Computed values

* AlGaIn2S6 [#146], R3 order with 12% unlike pairs: revPBE+D3(BJ) (remark: doubtful: it includes the strain energy of another functional's geometry) relative energy taking the R3 atomic ordering with 75% unlike-species pairs as zero 1.352 meV atom⁻¹